Computed values

Hf<sub>2</sub>Mo<sub>3</sub>Cr (#166) | r2SCAN | quadrupole coupling size (Mo) 2.01 MHz | highest NQR line (Mo) 0.543 MHz | field gradient Vzz (Cr) -1.56 ×10²¹ V/m² | field gradient's asymmetry (Cr) 0.00 | quadrupole coupling size (Cr) 5.65 MHz | highest NQR line (Cr) 2.82 MHz
Ba2SrSb2 (P4/mbm) | r²SCAN+rVV10 | quadrupole coupling size (Sr) 112 MHz | highest NQR line (Sr) 18.7 MHz | field gradient Vzz (Sb) -10.6 ×10²¹ V/m² | field gradient's asymmetry (Sb) 0.16 | quadrupole coupling size (Sb) 139 MHz | highest NQR line (Sb) 41.3 MHz
BiInSnCl<sub>6</sub> (#163) | r²SCAN+rVV10 | quadrupole coupling size (In) 13.2 MHz | highest NQR line (In) 2.19 MHz | field gradient Vzz (Sn) 1.82 ×10²¹ V/m² | field gradient's asymmetry (Sn) 0.00 | field gradient Vzz (Cl) -8.11 ×10²¹ V/m² | field gradient's asymmetry (Cl) 0.76
Ba2InO4 (I4/mmm) | r2SCAN | quadrupole coupling size (In) 12.8 MHz | highest NQR line (In) 2.14 MHz
BaMo2F8 (Immm) | r²SCAN+U | quadrupole coupling size (Mo) 2.18 MHz | highest NQR line (Mo) 0.653 MHz
CsCaBiI<sub>6</sub> (#149) | r²SCAN+rVV10 | quadrupole coupling size (Ca) 0.116 MHz | highest NQR line (Ca) 0.025 MHz | field gradient Vzz (Bi) -2.03 ×10²¹ V/m² | field gradient's asymmetry (Bi) 0.00 | quadrupole coupling size (Bi) 20.7 MHz | highest NQR line (Bi) 3.45 MHz
VOBr (#59) | r²SCAN+U+rVV10 | quadrupole coupling size (O) 1.15 MHz | highest NQR line (O) 0.345 MHz | field gradient Vzz (Br) -13.1 ×10²¹ V/m² | field gradient's asymmetry (Br) 0.18 | quadrupole coupling size (Br) 97.4 MHz | highest NQR line (Br) 49.0 MHz
MgNi4P3 (P4/mmm) | r2SCAN | quadrupole coupling size (Ni) 12.6 MHz | highest NQR line (Ni) 6.67 MHz
KCu<sub>4</sub>AsS<sub>4</sub> (#4) | r2SCAN | quadrupole coupling size (As) 129 MHz | highest NQR line (As) 65.0 MHz
La<sub>2</sub>Ni<sub>3</sub>Zn<sub>2</sub> (#12) | r2SCAN | quadrupole coupling size (Zn) 13.5 MHz | highest NQR line (Zn) 3.67 MHz
K2SrThTe4 (P2/m) | r²SCAN+rVV10 | quadrupole coupling size (Th) 1058 MHz | highest NQR line (Th) 301 MHz
NiRh3B2 (Ibam) | r2SCAN | quadrupole coupling size (B) 0.068 MHz | highest NQR line (B) 0.037 MHz